PBEsol+D3 run on ordered Ga0.5Al1.5O3 (space group R-3, rhombohedral), R-3 order with 50% unlike pairs (remark: doubtful: it includes the strain energy of another functional's geometry) finished: ΔE relative to the R3 configuration = 3.060 meV atom⁻¹